First-principles data

crystal; symmetry; case; experiment; theory; result
V₅Al; Cmmm; -; -; r2SCAN; "a-axis lattice constant 4.320 Å; unit-cell parameter b 12.37 Å; unit cell dimension c 3.048 Å; density 5.744 g/cm3; average nearest-neighbor distance ⟨dNN⟩ 2.515 Å; smallest first-neighbour distance of aluminum 2.643 Å"
Pt3SeS3Te2; P3m1; -; -; r2SCAN+D3(BJ); "a-axis lattice constant 3.758 Å; unit cell dimension c 15.08 Å; density 9.143 g/cm3; average nearest-neighbor distance ⟨dNN⟩ 2.511 Å; smallest first-neighbour distance of tellurium 2.612 Å; maximum first-shell bond length around tellurium 2.613 Å"
SrScSn; P4/nmm; -; -; PBEsol; "a-axis lattice constant 4.772 Å; unit cell dimension c 8.030 Å; density 4.564 g/cm3; average nearest-neighbor distance ⟨dNN⟩ 3.145 Å"
HgZn₄S₅; I4̄; +0.8% biaxial strain in the (001) plane; -; r2SCAN; "a-axis lattice constant 8.740 Å; unit cell dimension c 5.446 Å; density 4.970 g/cm3; average nearest-neighbor distance ⟨dNN⟩ 2.362 Å; smallest first-neighbour distance of zinc 2.339 Å; maximum first-shell bond length around zinc 2.351 Å"
Zr2N2Te; P63/mmc; -2% biaxial strain in the (0001) plane; -; r2SCAN; "a-axis lattice constant 3.631 Å; unit cell dimension c 14.29 Å; density 6.879 g/cm3; average nearest-neighbor distance ⟨dNN⟩ 2.327 Å; smallest first-neighbour distance of nitrogen 2.137 Å; maximum first-shell bond length around nitrogen 2.194 Å"
Y₃LuB₄; Cm; +1.6% biaxial strain in the (001) plane; -; r2SCAN; "a-axis lattice constant 7.179 Å; unit-cell parameter b 6.468 Å; unit cell dimension c 6.591 Å; density 5.469 g/cm3; average nearest-neighbor distance ⟨dNN⟩ 2.163 Å; smallest first-neighbour distance of yttrium 2.611 Å"
AlGa₃N₂As₂; P3m1; -; -; r2SCAN; "a-axis lattice constant 3.596 Å; unit cell dimension c 11.92 Å; density 5.151 g/cm3; average nearest-neighbor distance ⟨dNN⟩ 2.112 Å"
delafossite LaCuO₂; R3̄m; -; a = 3.833, c = 17.092 Å (delafossite); r2SCAN; "a-axis lattice constant 3.853 Å; unit cell dimension c 16.89 Å; density 5.380 g/cm3; average nearest-neighbor distance ⟨dNN⟩ 1.958 Å; mean nearest-neighbour (NN) distance of lanthanum for a coordination number of 6 2.447 Å"